formula, space group, case, theory, remark, lowest value of q among the stable charge states [e]
rutile TiO2, P42/mnm, Sn on Ti's site, DD-RSH-CAM, -, 0.00
α-Si₃N₄, -, "Si-site Bi (Bi_Si), 6c Wyckoff site, 4 N neighbors, mean distance 1.74 Å", DD-RSH-CAM, a further charge may be stable; the carriers may be the host's own; a charge may not be stable; this method missed its lab check, -5
ZrHfO₄, Cmmm, Ta interstitial (Taᵢ), HSE, a lower state may be missing; a charge may not be stable; the carriers may be the host's own; a further charge may be stable; this method missed its lab check, -3
2H-MoS₂, -, S-site Br (Br_S), DD-RSH-CAM, a charge may not be stable; this method missed its lab check, -1
monoclinic As2Se3, P21/c, "In on As's site, on the 4e site with 3 Se neighbours at a mean 2.42 Å", DD-RSH-CAM, a further charge may be stable; a charge may not be stable; a lower state may be missing, -2
3C-SiC, -, C-site Al (Al_C), r2SCAN with HSE06 band edges, a further charge may be stable; this method missed its lab check, -1
2H-MoSe2, P63/mmc, Br on Se's site, r2SCAN+rVV10 with HSE06 band edges, a charge may not be stable; this method missed its lab check, -1
sinoite (Si₂ON₂), -, Si-site Pb (Pb_Si), DD-RSH-CAM, a further charge may be stable; the carriers may be the host's own; a charge may not be stable, -4
Al₇GaN₈, Cm, "Mo interstitial (Moᵢ), ordered phase of the alloy", DD-RSH-CAM, a lower state may be missing; a charge may not be stable; a further charge may be stable; this method missed its lab check, -2
zinc-blende InSb, F-43m, interstitial Fe, HSE, a lower state may be missing; a further charge may be stable; this method missed its lab check, 0.00
2H-WSe2, P63/mmc, Cu on W's site, r2SCAN+rVV10 with HSE06 band edges, this method missed its lab check, -2
ferroelectric LiNbO3, R3c, Cu on Li's site, DD-RSH-CAM, a charge may not be stable; a further charge may be stable; this method missed its lab check, -1
Al₇BN₈, Cm, "Al-site Hf (Hf_Al), ordered alloy, Wyckoff position 4b, coordinated by 4 N at an average distance of 1.90 Å", DD-RSH-CAM, the carriers may be the host's own; a charge may not be stable; this method missed its lab check, -3
B₄C, Cm, As interstitial (Asᵢ), r2SCAN with HSE06 band edges, a lower state may be missing; a further charge may be stable, -3
alpha-Ga₂O₃, -, Ga-site Mn (Mn_Ga), r2SCAN with HSE06 band edges, this method missed its lab check, -1
wurtzite AlN, P6₃mc, W interstitial (Wᵢ), HSE, a lower state may be missing; a further charge may be stable; this method missed its lab check, 0.00
cubic SrTiO3, Pm-3m, Mg on Sr's site, DD-RSH-CAM, -, 0.00
cubic CaF₂, -, Ca-site Li (Li_Ca), DD-RSH-CAM, a further charge may be stable; this method missed its lab check, -1
Al₇InN₈, Cm, "Al-site W (W_Al), ordered alloy, Wyckoff position 4b, coordinated by 4 N at an average distance of 1.90 Å", r2SCAN with HSE06 band edges, a charge may not be stable, -1
alpha-quartz SiO2, P3221, interstitial Cr, DD-RSH-CAM, a lower state may be missing; this method missed its lab check, -4
normal spinel Al₂MgO₄, -, Cl interstitial (Clᵢ), r2SCAN with HSE06 band edges, a lower state may be missing; a further charge may be stable; the guest may have taken a host atom's site, -1
alpha-AlF₃, R3̄c, Mo interstitial (Moᵢ), HSE, a lower state may be missing; a charge may not be stable; this method missed its lab check, -3
hexagonal BN, -, Pt interstitial (Ptᵢ), r2SCAN+rVV10 with HSE06 band edges, a lower state may be missing, -2
ζ-Nb₂O₅, -, Nb-site As (As_Nb), HSE, a further charge may be stable, -2
orthorhombic YF₃, Pnma, Y-site Sn (Sn_Y), DD-RSH-CAM, the carriers may be the host's own; a charge may not be stable; this method missed its lab check, -3
wurtzite BeO, -, O-site N (N_O), DD-RSH-CAM, a further charge may be stable; this method missed its lab check, -1
zircon-type ZrSiO₄, -, Zr-site P (P_Zr), HSE, a charge may not be stable; the carriers may be the host's own; this method missed its lab check, -3
tetragonal rutile SnO₂, -, C interstitial (Cᵢ), r2SCAN with HSE06 band edges, a further charge may be stable; a lower state may be missing, 0.00
2H-MoTe₂, -, Mo-site In (In_Mo), r2SCAN+rVV10 with HSE06 band edges, a charge may not be stable; a further charge may be stable; this method missed its lab check, -2
GeSi₃, P4̄m2, "Ti interstitial (Tiᵢ), ordered phase of the alloy", HSE, a lower state may be missing; a further charge may be stable; this method missed its lab check, 0.00
zinc-blende ZnTe, -, Zn-site Ta (Ta_Zn), DD-RSH-CAM, a charge may not be stable, -2
monoclinic ZrO2, P21/c, interstitial Cr, r2SCAN with HSE06 band edges, a lower state may be missing, -1